Simulation summary

[PBE] Al6Se7 (P21/m), +2% biaxial strain in the (100) plane (remark: doubtful: the gap is so narrow that the bands may be crossed or inverted): calculated Eg^dir = 0.062 eV